Simulation summary

| compound | system | method | smallest bonded Cu–Cu distance [angstrom] | largest bonded Cu–Cu distance [angstrom] | copper–nitrogen bond distance to the adsorbate [angstrom] |
|---|---|---|---|---|---|
| clean Cu(111) surface | surface Cu atom (bonded to 9 Cu, and to N of the adsorbate; 0.3 Å above the adsorbate-free surface's top heavy atom; one of 2 alike) beside intact adsorbed Zr(NEtMe)4, adsorbate coverage of 0.67 per nm² | r2SCAN+rVV10 | 2.54 | 2.69 | 2.25 |